| crystal | case | functional | remark | initial-state B 1s binding-energy shift from the perfect crystal (mean over 2 atoms 2.2 Å from the defect's centre) [eV] | initial-state B 1s binding-energy shift from the perfect crystal (one atom 3.0 Å from the defect's centre) [eV] | initial-state B 1s binding-energy shift from the perfect crystal (mean over 2 atoms 3.3 Å from the defect's centre) [eV] | initial-state B 1s binding-energy shift from the perfect crystal (mean over 2 atoms 3.4 Å from the defect's centre) [eV] | initial-state B 1s binding-energy shift from the perfect crystal (one atom 3.5 Å from the defect's centre) [eV] | initial-state B 1s binding-energy shift from the perfect crystal (one atom 3.7 Å from the defect's centre) [eV] |
|---|---|---|---|---|---|---|---|---|---|
| h-BN | silicon–nitrogen complex (Si_B–N_B), +1 charge state, lattice parameters fixed at experimental values | r2SCAN | such values missed their lab check, which had only other elements | 1.13 | 1.63 | 0.87 | 0.94 | 1.64 | 0.71 |